compound	case	theory	remark	²H NMR quadrupolar coupling parameter C_Q [MHz]	quadrupolar asymmetry parameter η_Q
InGaZnO₄ (amorphous, low density, 4.75 g/cm³)	H atom (of a hydroxyl; nearest O at 0.972 and 2.28 Å; its O has Ga at 1.90 Å (which has 4 O), Zn at 2.07 Å (5 O), In at 2.52 Å (5 O)) at interstitial H (charge -1; as a hydroxyl; nearest metals Ga at 2.5 Å, Zn at 2.5 Å, Ga at 2.9 Å, Zn at 2.9 Å and Zn at 3.2 Å)	LAK on r²SCAN geometries	such values missed their lab check, which had only other elements; a learned potential made the glass; metals trap two of the electrons, and in HSE06 such forms are almost never as stable as charge +1; includes a lasting rearrangement of the glass	0.279	0.05
amorphous In-Ga-Zn oxide (In:Ga:Zn = 5:1:6)	H atom (of a hydroxyl; nearest O at 0.978 and 2.03 Å; its O has Zn at 2.03 Å (which has 4 O), Ga at 2.08 Å (5 O), In at 2.51 Å (5 O)) at interstitial H (charge -1; as a hydroxyl; nearest metals Zn at 2.4 Å, Ga at 2.5 Å, Zn at 2.6 Å, In at 2.8 Å and In at 3.0 Å)	LAK on r²SCAN geometries	such values missed their lab check, which had only other elements; a learned potential made the glass; it may ionize in a larger cell; metals trap two of the electrons, and in HSE06 such forms are almost never as stable as charge +1	0.258	0.03
a-GaZnO (Ga:Zn = 5:1)	H atom (neighbours Ga at 1.54 Å (which has 3 O), Ga at 1.81 Å (5 O); nearest O at 2.41 and 2.50 Å) at interstitial H (charge -1; as H on metal; nearest metals Ga at 1.5 Å, Ga at 1.8 Å, Ga at 3.0 Å, Ga at 3.1 Å and Ga at 3.2 Å)	DFT (r2SCAN)	such values missed their lab check, which had only other elements; a learned potential made the glass; usually not the lowest form at this charge	0.115	0.08
amorphous In-Ga-Zn-O (In:Ga:Zn = 2:1:1)	H atom (neighbours Zn at 1.61 Å (which has 3 O), In at 2.09 Å (5 O); nearest O at 2.46 and 2.65 Å) at interstitial H (charge -1; as H on metal; nearest metals Zn at 1.6 Å, In at 2.1 Å, Ga at 2.7 Å, Zn at 2.8 Å and In at 3.2 Å)	LAK on r²SCAN geometries	such values missed their lab check, which had only other elements; a learned potential made the glass; usually not the lowest form at this charge	0.064	0.22
amorphous In-Ga-Zn-O (In:Ga:Zn = 2:3:1)	H atom (of a hydroxyl; nearest O at 1.003 and 1.65 Å; its O has Ga at 1.90 Å (which has 4 O), Ga at 1.98 Å (3 O)) at interstitial H (charge -1; as a hydroxyl; nearest metals Ga at 2.5 Å, Ga at 2.7 Å, In at 2.8 Å, In at 3.0 Å and Ga at 3.2 Å)	LAK on r²SCAN geometries	such values missed their lab check, which had only other elements; a learned potential made the glass; it may ionize in a larger cell; metals trap two of the electrons, and in HSE06 such forms are almost never as stable as charge +1	0.190	0.07
amorphous In-Ga-Zn-O (In:Ga:Zn = 4:2:3)	H atom (of a hydroxyl; nearest O at 0.999 and 1.67 Å; its O has Ga at 1.87 Å (which has 4 O), Zn at 1.96 Å (4 O)) at interstitial H (charge -1; as a hydroxyl; nearest metals Ga at 2.4 Å, Zn at 2.6 Å, Zn at 2.8 Å, In at 2.9 Å and Ga at 3.0 Å)	DFT (r2SCAN)	such values missed their lab check, which had only other elements; a learned potential made the glass; metals trap two of the electrons, and in HSE06 such forms are almost never as stable as charge +1	0.195	0.09
amorphous In-Ga-Zn-O (In:Ga:Zn = 2:1:2)	H atom (neighbours Ga at 1.65 Å (which has 3 O), Zn at 1.66 Å (3 O); nearest O at 2.72 and 2.83 Å) at an O vacancy holding one H (charge -1; as H on metal; the missing O was bonded to 1 In, 1 Ga and 1 Zn; nearest metals Ga at 1.8 Å, Zn at 2.0 Å, In at 2.5 Å, Zn at 3.0 Å and Zn at 3.3 Å)	HSE06 on r²SCAN geometries	such values missed their lab check, which had only other elements; a learned potential made the glass; it may ionize in a larger cell; metals trap two of the electrons, and in HSE06 such forms are almost never as stable as charge +1; includes a lasting rearrangement of the glass	0.094	0.14
amorphous In-Ga-Zn-O (In:Ga:Zn = 10:1:1)	H atom (neighbours In at 1.96 Å (which has 4 O), In at 2.26 Å (5 O), In at 2.35 Å (5 O); nearest O at 2.69 and 2.74 Å) at an O vacancy holding one H (charge +1; as H on metal; the missing O was bonded to 4 In; nearest metals In at 2.2 Å, In at 2.2 Å, In at 2.3 Å, In at 2.3 Å and In at 3.4 Å)	HSE06 on r²SCAN geometries	such values missed their lab check, which had only other elements; a learned potential made the glass	0.025	0.55
amorphous In-Ga-Zn-O (In:Ga:Zn = 2:1:3)	H atom (neighbours Zn at 1.77 Å (which has 4 O), In at 1.95 Å (5 O), In at 2.29 Å (5 O); nearest O at 2.77 and 2.81 Å) at an O vacancy holding one H (charge +1; as H on metal; the missing O was bonded to 2 In and 1 Zn; nearest metals Zn at 1.8 Å, In at 2.0 Å, In at 2.3 Å, In at 3.3 Å and Zn at 3.5 Å)	DFT (r2SCAN)	such values missed their lab check, which had only other elements; a learned potential made the glass	-0.036	0.73
a-GaZnO (Ga:Zn = 1:2)	H atom (neighbours Zn at 1.71 Å (which has 3 O), Zn at 1.72 Å (3 O); nearest O at 2.76 and 2.77 Å) at interstitial H (charge -1; as H on metal; nearest metals Zn at 1.7 Å, Zn at 1.7 Å, Zn at 2.8 Å, Ga at 2.8 Å and Zn at 3.1 Å)	DFT (r2SCAN)	such values missed their lab check, which had only other elements; a learned potential made the glass; usually not the lowest form at this charge	0.057	0.29
a-InGaO (In:Ga = 3:1)	H atom (of a hydroxyl; nearest O at 0.972 and 2.32 Å; its O has In at 2.13 Å (which has 6 O), Ga at 2.20 Å (5 O), In at 2.25 Å (5 O)) at interstitial H (charge +1; as a hydroxyl; nearest metals In at 2.8 Å, Ga at 2.9 Å, In at 2.9 Å, In at 3.1 Å and In at 3.1 Å)	HSE06 on r²SCAN geometries	such values missed their lab check, which had only other elements; a learned potential made the glass; includes a lasting rearrangement of the glass	0.280	0.01
amorphous In-Ga-Zn-O (In:Ga:Zn = 1:3:2)	H atom (neighbours Ga at 1.56 Å (which has 4 O); nearest O at 2.57 and 2.69 Å; H at 2.27 Å) at an O vacancy holding two H (charge 0; as two H on metals; the missing O was bonded to 2 Ga and 1 Zn; nearest metals Ga at 1.9 Å, Ga at 2.0 Å, Zn at 2.2 Å, Ga at 3.1 Å and Ga at 3.2 Å)	LAK on r²SCAN geometries	such values missed their lab check, which had only other elements; a learned potential made the glass	0.078	0.16